SbS$_2$ [No. 166] by isotropic Eliashberg theory in PBEsol -> superconducting transition temperature from isotropic Eliashberg theory 13.2 K
ordered KTe$_{0.5}$Se$_{1.5}$ [No. 62] by r2SCAN+rVV10 -> minimum optical vibrational frequency -32 cm⁻¹, highest Γ-point phonon frequency including LO–TO splitting 255 cm⁻¹
alpha-UO$_3$ [No. 164] by r2SCAN+rVV10 -> ΔE$_f$ -3.20 eV per atom [lab value: UO3 (phase not stated): formation enthalpy = -294 kcal/mol (298 K)]
KTbGeS$_4$ [No. 4] by r2SCAN, an upper bound -> ferroelectric switching barrier 11.8 meV/atom